{"formula": "ZrO₂ (polar orthorhombic Pca2₁) doped with Y on 6.25% of the cation sublattice and charge-balanced by vacancies on 1.56% of O sites", "case": "epitaxially strained to the (001) plane of the polar phase at -1% biaxial strain, in its own lowest-energy orientation, single Zr₃₀Y₂O₆₃ SQS", "xc": "HSE06 on r²SCAN+rVV10 geometries", "remark": "not checked against measurements", "HOMO energy relative to the polar Pca2_1 film, anion-aligned [eV]": 0.00, "E_CBM − E_CBM(polar Pca21 film), aligned at the anions [eV]": 0.00}
{"formula": "monoclinic (P21/c) Hf0.5Zr0.5O2 with Ce on 6.25% of the cation sites", "case": "clamped to the polar phase's (111) plane at +1% biaxial strain, in its own lowest orientation, one quasi-random Hf15Zr15Ce2O64 cell", "xc": "HSE06 on r²SCAN+rVV10 geometries", "remark": "not checked against measurements", "HOMO energy relative to the polar Pca2_1 film, anion-aligned [eV]": -0.17, "E_CBM − E_CBM(polar Pca21 film), aligned at the anions [eV]": 0.16}
{"formula": "magnesium-doped ZrO₂, antipolar orthorhombic phase (Pbca), 3.12% of cation sites doped, 1.56% of oxygen sites vacant as compensation", "case": "epitaxially strained to the (001) plane of the polar phase at 0% biaxial strain, in its own lowest-energy orientation, single Zr₃₁MgO₆₃ SQS", "xc": "HSE06 on r²SCAN+rVV10 geometries", "remark": "not checked against measurements", "HOMO energy relative to the polar Pca2_1 film, anion-aligned [eV]": -0.10, "E_CBM − E_CBM(polar Pca21 film), aligned at the anions [eV]": -0.02}
{"formula": "HfO₂ (polar orthorhombic Pca2₁) doped with Ba on 3.12% of the cation sublattice and charge-balanced by vacancies on 1.56% of O sites", "case": "epitaxially strained to the (111) plane of the polar phase at -1% biaxial strain, in its own lowest-energy orientation, single Hf₃₁BaO₆₃ SQS", "xc": "HSE06 on r²SCAN+rVV10 geometries", "remark": "not checked against measurements", "HOMO energy relative to the polar Pca2_1 film, anion-aligned [eV]": 0.00, "E_CBM − E_CBM(polar Pca21 film), aligned at the anions [eV]": 0.00}
{"formula": "tetragonal (P42/nmc) HfO2 with Ti on 6.25% of the cation sites", "case": "clamped to the polar phase's (001) plane at -3% biaxial strain, in its own lowest orientation, one quasi-random Hf30Ti2O64 cell", "xc": "HSE06 on r²SCAN+rVV10 geometries", "remark": "not checked against measurements; the tetragonal cell is distorted, and is tetragonal only on average", "HOMO energy relative to the polar Pca2_1 film, anion-aligned [eV]": -0.19, "E_CBM − E_CBM(polar Pca21 film), aligned at the anions [eV]": 0.32}
{"formula": "gallium-doped Hf₀.₅Zr₀.₅O₂, antipolar orthorhombic phase (Pbca), 6.25% of cation sites doped, 1.56% of oxygen sites vacant as compensation", "case": "epitaxially strained to the (001) plane of the polar phase at 0% biaxial strain, in its own lowest-energy orientation, single Hf₁₅Zr₁₅Ga₂O₆₃ SQS", "xc": "HSE06 on r²SCAN+rVV10 geometries", "remark": "not checked against measurements", "HOMO energy relative to the polar Pca2_1 film, anion-aligned [eV]": 0.00, "E_CBM − E_CBM(polar Pca21 film), aligned at the anions [eV]": 0.08}
{"formula": "Pbcn-phase HfO₂ with Sr substituting 3.12% of the cations, compensated by O vacancies at 1.56% of O sites", "case": "epitaxially strained to the (001) plane of the polar phase at -2% biaxial strain, in its own lowest-energy orientation, single Hf₃₁SrO₆₃ SQS", "xc": "HSE06 on r²SCAN+rVV10 geometries", "remark": "not checked against measurements", "HOMO energy relative to the polar Pca2_1 film, anion-aligned [eV]": -0.23, "E_CBM − E_CBM(polar Pca21 film), aligned at the anions [eV]": -0.29}
{"formula": "antipolar orthorhombic (Pbca) Hf0.5Zr0.5O2 with Si on 6.25% of the cation sites", "case": "clamped to the polar phase's (111) plane at 0% biaxial strain, in its own lowest orientation, one quasi-random Hf15Zr15Si2O64 cell", "xc": "HSE06 on r²SCAN+rVV10 geometries", "remark": "not checked against measurements", "HOMO energy relative to the polar Pca2_1 film, anion-aligned [eV]": 0.08, "E_CBM − E_CBM(polar Pca21 film), aligned at the anions [eV]": -0.27}